Computed values

crystal	space group	system	theory	remark	result	experiment
LuScZnIn	I4/mmm	-	DFT-LDA	doubtful: it includes the strain energy of another functional's geometry	ΔHf -0.42 eV/atom	-
Mg₂Ga	P6₃/mmc	-	r2SCAN meta-GGA	-	ΔHf -0.04 eV/atom	Mg2Ga (P-62c): formation enthalpy = -27.2 kJ/mol (derived from measured fusion and liquid mixing enthalpies, fusion and mixing calorimetry)
V₂NbSb	Ama2	lattice parameters set to Ti₂NbSb values	DFT (PBEsol)	doubtful	λep 0.469; 300 K electron mean free path 2.261 nm	-
Ba₄O₃F₂	C2/m	-	r²SCAN+D4	-	mean atomic volume 23.3 Å³ per atom	-
CrSeTe	P3m1	-	r²SCAN+rVV10	-	density of states within about 0.2 eV of the Fermi energy 0.432 states/eV per atom; mean Fermi velocity ⟨vF⟩ 5.379 10⁵ m/s; spin polarization P close to the Fermi level 39.06 %; maximum spin magnetic moment on a single atom 2.869 μB	-
Ti₂GaN	R3̄m	external pressure of 20 GPa	r2SCAN meta-GGA	-	relative volume change -9.211 %	-
Li6OTe2	P-3m1	-	r²SCAN+D3(BJ)-ATM	-	εs 15.8	-
LiCd₂InSe₄	I4̄2m	-	HSE06 hybrid DFT	-	ρ 4.969 g/cm^3; average nearest-neighbour interatomic distance 2.594 Å; a-axis length 6.078 Å; c-axis lattice parameter 11.99 Å; mean Se–neighbor distance (4 nearest neighbors) 2.620 Å	-